Calculated properties

formula  symmetry  system  functional  HSE06 ionisation potential (IP) for the lowest-energy facet [eV]  HSE06 electron affinity [eV]
PaLa2CsO6(0001) surface  P-3m1  -  HSE06, as a correction to r²SCAN  3.03  -1.54
HgZn15Ga2Al2S16Cl12  P-4  (001) surface  HSE06, as a correction to r²SCAN+rVV10  7.69  4.54